HSE06 run on InS2Sc (space group P6_3/mmc, hexagonal), under biaxial strain of -1.5% in the (0001) plane finished: computed bandgap = 0.9 eV
r²SCAN+rVV10 run on VP4 (vanadium tetraphosphide) (space group C2/c, monoclinic), under biaxial strain of -1.6% in the (100) plane finished: computed bandgap = 0.0 eV
DD-RSH-CAM run on F3TlZn (space group Pm-3m, cubic) finished: computed bandgap = 6.4 eV
HSE06 run on Ca2Ge2RhRu (space group P-4m2, tetragonal), keeping the Sr2RuRhGe2 lattice finished: computed bandgap = 0.0 eV